{"compound": "orthorhombic Cs2AgCuBrCl5", "space_group": "No. 42", "method": "rSCAN", "remark": "doubtful: it includes the strain energy of another functional's geometry", "alloy formation enthalpy from the I4/mmm parent compounds Cs2AgCuBr6 and Cs2AgCuCl6 [meV/atom]": -1.985}
{"compound": "tetragonal Cs2AgCuBr5Cl", "space_group": "No. 107", "method": "DFT-HSE06", "remark": "doubtful: it includes the strain energy of another functional's geometry", "alloy formation enthalpy from the I4/mmm parent compounds Cs2AgCuBr6 and Cs2AgCuCl6 [meV/atom]": 0.491}
{"compound": "Cs2AgCuBr3Cl3", "space_group": "Fmm2", "method": "DFT-HSE06", "remark": "doubtful: it includes the strain energy of another functional's geometry", "alloy formation enthalpy from the I4/mmm parent compounds Cs2AgCuBr6 and Cs2AgCuCl6 [meV/atom]": -1.197}